Computed values

* BaSrZrSnO6 (space group P42/mmc): r²SCAN (remark: doubtful) average electron effective mass 0.50 mₑ
* Ge2Si (space group C2/m), at 2 GPa: GW (G0W0 from PBEsol) theoretical direct gap Eg,dir 1.467 eV